Computed values

Task: estimate the PBEsol ΔSCF on r²SCAN+rVV10 geometries result for a surface Ir atom (bonded to H and 9 Ir; 1.2 Å below the adsorbate-free surface's top heavy atom) beside adsorbed atomic H on (2×2) phase of fcc-site O on Ir(111) at 1/4 ML coverage (coverage 0.98 per nm²).
Answer: iridium 4f7/2 electron binding energy below the Fermi level after calibration against a single experimental peak 60.39 eV and Ir 4f7/2 core-level shift with respect to the substrate line -0.42 eV